Simulation summary

Na$_4$CuO$_3$ (Cc) was studied in r²SCAN, where its magnetic moment equals 0.12 μB per atom. HfZr$_2$Ti$_3$N$_6$ (Cm) (biaxially strained by +3% in the (001) plane) was studied in r²SCAN, where its volume equals 11.2 Å³ per atom. L12 TaCo3 (Pm-3m) was studied in GGA-PBE (remark: without LO-TO splitting), where its highest zone-center phonon equals 256 cm⁻¹. Within GGA-PBE, GeSi$_7$ (P$\bar{4}$m2) (biaxially strained by -2% in the (001) plane) is found to have a lowest optical phonon at the zone centre (negative if imaginary) of 99.38 cm⁻¹. InGaP$_2$ (P3m1) (uniaxially strained by -3% along [1$\bar{1}$00]) was studied in GGA-PBE, where its lattice constant a equals 3.973 Å, its lattice constant c equals 20.02 Å, its density equals 4.401 g/cm³, its mean distance to the nearest neighbour equals 2.438 Å, its shortest distance from Ga to its first shell of neighbours equals 2.374 Å and its longest distance from Ga to its first shell of neighbours equals 2.448 Å. 2H-WSSe (P6$_3$mc) (+1.8% [0001]/[11$\bar{2}$0] shear strain) was studied in LDA, where its energy relative to the unstrained cell equals 0.397 meV/atom and its shear stress equals 0.386 GPa. Zn3S2Se (Cm) was studied in MACE-MPA-0 (machine-learned potential), where its volume equals 21.4 Å³ per atom. Within PBE0@PBE, In$_3$P$_2$As (Cc) is found to have a theoretical band gap of 1.60 eV.